Calculated properties

When orthorhombic Hf3Mo2Zn (space group Cmmm, orthorhombic) is calculated with r2SCAN, the elastic constant C11 is 205 GPa, the elastic constant C12 is 94.9 GPa, the elastic constant C13 is 108 GPa, the elastic constant C22 is 230 GPa, the elastic constant C23 is 119 GPa and the elastic constant C33 is 232 GPa.
We ran r2SCAN on triclinic CsH3P2O6 (space group P-1, triclinic) and found that its elastic constant C11 is 42.0 GPa, its elastic constant C12 is 11.3 GPa, its elastic constant C13 is 14.8 GPa, its elastic constant C22 is 41.2 GPa, its elastic constant C23 is 13.0 GPa and its elastic constant C33 is 27.2 GPa.
We ran r2SCAN on Sr3CoN3 (space group P63/m) and found that its elastic constant C11 is 102 GPa, its elastic constant C12 is 26.7 GPa, its elastic constant C13 is 42.6 GPa, its elastic constant C33 is 148 GPa and its elastic constant C44 is 33.9 GPa.
When hexagonal TiV4S8 (space group P6_3/mmc, hexagonal) is calculated with r2SCAN, the elastic constant C11 is 169 GPa, the elastic constant C12 is 24.5 GPa, the elastic constant C13 is 29.7 GPa, the elastic constant C33 is 117 GPa and the elastic constant C44 is 55.6 GPa.
We ran r2SCAN on rhombohedral Ti3Rh4Cu (space group R-3m, rhombohedral) (remark: elastically unstable) and found that its elastic constant C11 is 295 GPa, its elastic constant C12 is 193 GPa, its elastic constant C13 is 151 GPa, its elastic constant C33 is 319 GPa, its elastic constant C44 is 22.4 GPa and its elastic constant C14 is -45.0 GPa.
When Sm2Mo3O12 (space group C2/c) is calculated with r2SCAN, the elastic constant C11 is 103 GPa, the elastic constant C12 is 45.7 GPa, the elastic constant C13 is 95.2 GPa, the elastic constant C22 is 116 GPa, the elastic constant C23 is 45.0 GPa and the elastic constant C33 is 96.2 GPa.
When Y2Sc3Si4 (space group P21/c) is calculated with r2SCAN, the elastic constant C44 is 62.5 GPa, the elastic constant C55 is 55.5 GPa, the elastic constant C66 is 78.0 GPa, the elastic constant C15 is -1.9 GPa, the elastic constant C25 is -0.5 GPa and the elastic constant C35 is -5.4 GPa.
When triclinic C22H20Mn2N4O12P2 (space group P-1, triclinic) is calculated with r2SCAN+rVV10, the elastic constant C24 is -1.7 GPa, the elastic constant C25 is -2.5 GPa, the elastic constant C26 is 2.2 GPa, the elastic constant C34 is 3.8 GPa, the elastic constant C35 is -3.5 GPa and the elastic constant C36 is -3.4 GPa.